DFT results

formula & symmetry & measured & functional & result \\
\hline
Cs2ZnGe3Se8 & P212121 & band gap 2.31 eV (orthorhombic) & LAK & calculated E$_{g}$ (direct) 1.95 eV \\
defect chalcopyrite HgGa$_{2}$Se$_{4}$ & - & - & HSE & ΔH$_{f}$ -0.62 eV per atom \\